Calculated properties

| Formula | Case | Method | Remark | Result |
|---|---|---|---|---|
| Li/B co-substituted wurtzite ZnO with cation-site fractions of 25% Li and 25% B | zero stress, one Zn24Li12B12O48 special quasirandom structure (SQS) | GGA-PBEsol | the same calculation in r2SCAN+rVV10 missed its lab check | optical permittivity perpendicular to c 3.64; optical permittivity along c 3.69 |
| addition reaction MoO2I2 + HCl → MoO(OH)ClI2 in the gas phase | - | transition-state theory with Eckart tunneling on r2SCAN-D4//ωB97X-D3(BJ) | not checked against measurements; part of the path wasn't followed, so the barrier may be higher; may be far slower at low pressure | log10 of the rate constant in cm³ molecule⁻¹ s⁻¹ (100 °C, high-pressure limit) -19.4; log10 of the rate constant in cm³ molecule⁻¹ s⁻¹ (200 °C, high-pressure limit) -18.1; log10 of the rate constant in cm³ molecule⁻¹ s⁻¹ (300 °C, high-pressure limit) -17.3; log10 of the rate constant in cm³ molecule⁻¹ s⁻¹ (400 °C, high-pressure limit) -16.7 |